Calculations on an O atom (bonded to 1 Ga and 3 Zn; 3.37 Å from the defect) at interstitial H (charge -1; as a hydroxyl; nearest metals Zn at 2.7 Å, In at 2.8 Å, Ga at 2.8 Å, In at 3.0 Å and Zn at 3.1 Å) in low-density a-InGaZnO$_4$ (ρ = 5.24 g/cm³) with r2SCAN meta-GGA (remark: not checked against measurements; a learned potential made the glass; metals trap two of the electrons, and in HSE06 such forms are almost never as stable as charge +1; includes a lasting rearrangement of the glass; without the cell's charged background, about 0.2 eV higher per unit of positive charge; with the core hole its sign may differ) yield an initial-state O 1s core-level binding energy shift relative to the O average in the defect-free film of -0.06 eV and an O 1s binding energy shift without final-state effects, relative to the same atom in the absence of the defect of -0.07 eV.